Calculated properties

NaAgBe$_2$F$_6$ (C2/c)
functional: r²SCAN
formation energy per atom: -3.0 eV/atom